## amorphous WO3 with 4.1 OH per nm² (a model of tungsten's native oxide), MoCl5 adsorbed on a full inhibitor layer of (dimethylamino)trimethylsilane (bound by SiMe3(NMe2) + H* → SiC3H9* + C2H7N; 2.7 per nm²), 1.46 nm² cell
transition-state theory on optB88-vdW//r2SCAN+rVV10 results
remark: not checked against measurements; one patch of a glass that a learned potential made; with estimated vibrations
log10 of the rate constant for non-dissociative desorption in s⁻¹ at 250 °C: 11.7
log10 of the rate constant for non-dissociative desorption in s⁻¹ at 400 °C: 12.8

## amorphous Si3N4 with 4.3 NH2 and 4.3 NH per nm², carrying the product of Ru(tmm)(CO)3 → Ru(tmm)(CO)2* + CO, H2 adsorbed, 1.16 nm² cell
transition-state theory on r2SCAN+rVV10 results
remark: not checked against measurements; one patch of a glass that a learned potential made; the slab has a lower form
log10 of the rate constant for non-dissociative desorption in s⁻¹ at 350 °C: 13.1
log10 of the rate constant for non-dissociative desorption in s⁻¹ at 450 °C: 13.0

## bare Ru(0001), tetrakis(dimethylamido)hafnium adsorbed on a full inhibitor layer of ethanethiol (bound by EtSH → C2H5S* + ½ H2; 6.3 per nm²), 1.57 nm² cell
transition-state theory on r2SCAN+rVV10 results
remark: not checked against measurements; with estimated vibrations
log10 of the rate constant for non-dissociative desorption in s⁻¹ at 150 °C: 12.2

## H-passivated Si(100)-2×1 with each dimer atom bonded to one H, Mo(CO)6 adsorbed, 1.18 nm² cell
transition-state theory on HSE06-D3(BJ)//r2SCAN+rVV10 results
remark: not checked against measurements
log10 of the rate constant for non-dissociative desorption in s⁻¹ at 150 °C: 11.4
log10 of the rate constant for non-dissociative desorption in s⁻¹ at 250 °C: 12.4
log10 of the rate constant for non-dissociative desorption in s⁻¹ at 350 °C: 13.1

## clean TiN(100), tricarbonyl(trimethylenemethane)ruthenium adsorbed on a full inhibitor layer of 1-hexyne (bound by BuCCH → C6H9* + ½ H2; 5.6 per nm²), less one molecule per cell,, 1.78 nm² cell
transition-state theory on r2SCAN+rVV10 results
remark: not checked against measurements; with estimated vibrations
log10 of the rate constant for non-dissociative desorption in s⁻¹ at 150 °C: 12.3

## OH-terminated amorphous HfO<sub>2</sub> (6.7 OH nm⁻²), tetrakis(dimethylamido)hafnium adsorbed on a full inhibitor layer of benzenethiol (bound by PhSH + OH* → C6H5S* + H2O; 4.2 per nm²), 1.19 nm² cell
transition-state theory on rev-vdW-DF2//r2SCAN+rVV10 results
remark: not checked against measurements; one patch of a glass that a learned potential made; with estimated vibrations
log10 of the rate constant for non-dissociative desorption in s⁻¹ at 150 °C: 12.2

## OH-terminated amorphous SiO<sub>2</sub> (4.1 OH nm⁻²), tricarbonyl(cycloheptatriene)molybdenum adsorbed on a full inhibitor layer of (dimethylamino)trimethylsilane (bound by SiMe3(NMe2) + H* → SiC3H9* + C2H7N; 2.8 per nm²), 1.45 nm² cell
transition-state theory on ωB97M-V//r2SCAN+rVV10 results
remark: not checked against measurements; one patch of a glass that a learned potential made; the slab has a lower form; with estimated vibrations
log10 of the rate constant for non-dissociative desorption in s⁻¹ at 150 °C: 11.0
log10 of the rate constant for non-dissociative desorption in s⁻¹ at 250 °C: 12.3

## bare W(110), tetrakis(tert-butoxo)hafnium adsorbed on a full inhibitor layer of 3-hexyne (bound by hexyne → C6H9* + ½ H2; 3.4 per nm²), 1.48 nm² cell
transition-state theory on r2SCAN+rVV10 results
remark: not checked against measurements; with estimated vibrations
log10 of the rate constant for non-dissociative desorption in s⁻¹ at 150 °C: 11.9

## amorphous TiO<sub>2</sub> surface with 4.1 OH groups per nm² after bis(ethylcyclopentadienyl)ruthenium reacts with O-H* to form O-Ru(EtCp)* and release ethylcyclopentadiene, H2 adsorbed, 1.46 nm² cell
transition-state theory on r2SCAN+rVV10 results
remark: not checked against measurements; includes a rearrangement of the surface; one patch of a glass that a learned potential made; the adsorbed molecule has a nearly broken bond
log10 of the rate constant for non-dissociative desorption in s⁻¹ at 150 °C: 12.6

## bare Mo(110), tricarbonyl(trimethylenemethane)ruthenium adsorbed on a full inhibitor layer of acetic acid (bound by AcOH → C2H3O* + O* + ½ H2; 3.9 per nm²), 1.54 nm² cell
transition-state theory on r2SCAN+rVV10 results
remark: not checked against measurements; the inhibitors move aside, over an unknown barrier; with estimated vibrations
log10 of the rate constant for non-dissociative desorption in s⁻¹ at 150 °C: 12.7

## OH-terminated amorphous Al<sub>2</sub>O<sub>3</sub> (7.2 OH nm⁻²), H2 adsorbed on a full inhibitor layer of butylphosphonic acid (bound by BuPO3H2 + OH* → PC4H10O3* + H2O; 5.4 per nm²), 1.11 nm² cell
transition-state theory on HSE06-D3(BJ)//r2SCAN+rVV10 results
remark: r2SCAN+rVV10 missed its lab check on layers' densities and losses; one patch of a glass that a learned potential made; the reference surface relaxed to a lower form; the slab has a lower form
log10 of the rate constant for non-dissociative desorption in s⁻¹ at 150 °C: 12.6
log10 of the rate constant for non-dissociative desorption in s⁻¹ at 250 °C: 12.6
log10 of the rate constant for non-dissociative desorption in s⁻¹ at 350 °C: 12.6
log10 of the rate constant for non-dissociative desorption in s⁻¹ at 450 °C: 12.6

## bare Cu(111) slab, bis(ethylcyclopentadienyl)ruthenium adsorbed on a full inhibitor layer of butylphosphonic acid (bound by BuPO3H2 → PC4H10O3* + ½ H2; 5.4 per nm²), 1.48 nm² cell
transition-state theory on optB88-vdW//r2SCAN+rVV10 results
remark: not checked against measurements; with estimated vibrations
log10 of the rate constant for non-dissociative desorption in s⁻¹ at 150 °C: 9.9
log10 of the rate constant for non-dissociative desorption in s⁻¹ at 250 °C: 11.5
log10 of the rate constant for non-dissociative desorption in s⁻¹ at 350 °C: 12.6

## Cu2O(100) with 5.6 bridging OH per nm² (a model of copper's native oxide), HfCl4 adsorbed on a full inhibitor layer of acetic acid (bound by AcOH + OH* → C2H3O2* + H2O; 5.6 per nm²), 1.43 nm² cell
transition-state theory on rev-vdW-DF2//r2SCAN+rVV10 results
remark: not checked against measurements; with estimated vibrations
log10 of the rate constant for non-dissociative desorption in s⁻¹ at 250 °C: 4.2

## hydroxylated monoclinic ZrO2(-111), with 4.5 bridging OH per nm², carrying the product of O-H* + MoO2Cl2 → O-MoO2Cl* + HCl, H2 adsorbed, 1.33 nm² cell
transition-state theory on ωB97M-V//r2SCAN+rVV10 results
remark: not checked against measurements; the precursor's own reaction is doubtful
log10 of the rate constant for non-dissociative desorption in s⁻¹ at 150 °C: 12.7
log10 of the rate constant for non-dissociative desorption in s⁻¹ at 250 °C: 12.9
log10 of the rate constant for non-dissociative desorption in s⁻¹ at 350 °C: 13.1